DFT results

Calculations on the (1 0 0) surface of CaCu<sub>2</sub>As<sub>2</sub> (P4/nmm) (4.1 Å film) with HSEsol yield a DOS within ~0.2 eV of E<sub>F</sub> of 0.375 states/eV per atom.
Calculations on the (110) surface of CaCuO2 (Cmmm) (18.9 Å film) with PBEsol yield a DOS within ~0.2 eV of E<sub>F</sub> of 0.516 states/eV per atom.
Calculations on NiCu<sub>5</sub> (Amm2) with LDA yield a DOS within ~0.2 eV of E<sub>F</sub> of 0.446 states/eV per atom.
Calculations on the (1 1 0) surface of Zr<sub>2</sub>AgIn (P4/mmm) (6.6 Å film) with PBEsol yield a DOS within ~0.2 eV of E<sub>F</sub> of 0.947 states/eV per atom.
Calculations on a (110)-oriented film of MgMnRhPt (about 9 Å thick, with Li for the outermost Mg) with PBEsol (remark: doubtful) yield a DOS within ~0.2 eV of E<sub>F</sub> of 0.922 states/eV per atom.
Calculations on the (1 1 0) surface of ZrPd<sub>4</sub>Zn<sub>5</sub> (P4/mmm) (4.3 Å film) with BEEF-vdW (remark: doubtful) yield a DOS within ~0.2 eV of E<sub>F</sub> of 0.625 states/eV per atom.
With PBEsol, we obtain for VMo<sub>2</sub>CrN<sub>4</sub> (P3m1) a DOS within ~0.2 eV of E<sub>F</sub> of 0.414 states/eV per atom, a Hill shear modulus of 255.0 GPa, an isotropic Young's modulus in the Voigt–Reuss–Hill (VRH) scheme of 622.9 GPa, an elastic tensor component C<sub>11</sub> of 661.1 GPa, an elastic tensor component C<sub>12</sub> of 185.7 GPa and an elastic tensor component C<sub>13</sub> of 213.4 GPa.
Calculations on the (001) surface of AgCu4 (C2/m) (8.2 Å film) with rev-vdW-DF2 (remark: doubtful) yield a DOS within ~0.2 eV of E<sub>F</sub> of 0.362 states/eV per atom.